DFT results

- wurtzite-stannite Cu₂ZnSiSe₄: r²SCANh computed minimum direct band gap 1.607 eV [measured: smallest direct gap 2.35 eV (wurtz-stannite, 300 K)]
- RbKMg₂BiSb (Aem2): evGW0@PBEsol computed minimum direct band gap 1.136 eV
- Sr₂TeCl₂ (P-3m1): r²SCAN+rVV10 computed minimum direct band gap 3.667 eV
- Y2NbVO8 (I-4m2), -0.5% biaxial strain in the (110) plane: r²SCAN computed minimum direct band gap 3.772 eV
- SnGeSSe3 (P21/m): HSE06+D3 computed minimum direct band gap 1.066 eV
- LuGaO3 (Pm-3m): rSCAN computed minimum direct band gap 4.331 eV
- KCNSe (Pbcm): GGA-PBEsol computed minimum direct band gap 3.648 eV
- ZrSe2O6 (P-3m1): DD-RSH-CAM computed minimum direct band gap 6.877 eV